Calculated properties

According to a mean-field microkinetic model on rev-vdW-DF2 (worse than guessing on published processes), thermal ALD of Mo on Mo(110) from Mo(C6H6)2, then CH3CH2I, then H2 (doses: 10 Pa for 2 s then 100 Pa for 10 s then 100 Pa for 10 s, with 5 s purges) (remark: this model missed its lab check; the model has no sink for the precursor's carbon, so any that stays limits growth; no growth of Mo, with solid MoC favoured; that may be false, as this functional puts deposition too far uphill; the lack of growth may be false, as a ligand can't leave in the model; a gap in growth may be false, as a full layer can jam in the model) has a net areal density of Mo atoms added per cycle at 100 °C of 0.022 atoms/nm². At the level of a mean-field microkinetic model on optB88-vdW//rev-vdW-DF2 (worse than guessing on published processes), MoSi2 deposited by thermal ALD (MoI4 pulse, then SiH4 pulse) on Mo/Si-terminated tetragonal MoSi2(110) (doses: 10 Pa for 2 s then 100 Pa for 10 s, with 5 s purges) (remark: this model missed its lab check; growth from the precursor alone may be false; no growth of MoSi2; that may be false, as this functional puts deposition too far uphill) shows a net areal density of Mo atoms added per cycle at 100 °C of 0.00 atoms/nm², a net areal density of Si atoms added per cycle at 100 °C of 0.00 atoms/nm², a net areal density of Mo atoms added per cycle at 200 °C of 0.00 atoms/nm², a net areal density of Si atoms added per cycle at 200 °C of 0.00 atoms/nm², a net areal density of Mo atoms added per cycle at 300 °C of 0.00 atoms/nm² and a net areal density of Si atoms added per cycle at 300 °C of 0.0088 atoms/nm².